Computed values

monoclinic ZrO2 (P21/c), nearest-neighbor H_{i}–F_{O} pair | HSE06 | metastable double donor level (2+/+) above Ev 4.84 eV | metastable double donor level (2+/+) below Ec 0.37 eV | metastable donor level (+/0) above Ev 2.70 eV | metastable donor level (+/0) below Ec 2.51 eV
monoclinic HfO2 (P21/c), Ca on Hf's site next to Lu on Hf's site | r²SCAN (remark: the host may rearrange around Ca_Hf–Lu_Hf(-1)) | metastable double acceptor level (-/2-) above Ev 1.02 eV